First-principles data

According to HSE06-D3(BJ) on r²SCAN+rVV10 geometries, a 5-layer stack of WS2 in AbA CaC BcB CaC AcA stacking (sites lettered from the bottom, anions in capitals) (remark: not checked against measurements) has an electrostatic potential step (vacuum above minus below) of 48.5 mV and an out-of-plane 2D polarization (positive upward) of 0.429 pC/m.
According to optB86b-vdW, a parallel bilayer of MoS2 in AbA BcB stacking (at +4% biaxial strain, sites lettered from the bottom, anions in capitals) (remark: not checked against measurements) has an electrostatic potential step (vacuum above minus below) of -71.7 mV, an interlayer shear mode of rigid layers of 23.0 cm-1, an interlayer breathing mode of rigid layers of 37.7 cm-1, a splitting of the top two valence bands at K of 77 meV and a mean electrostatic potential at the upper layer's atoms minus the lower's of -70.8 mV.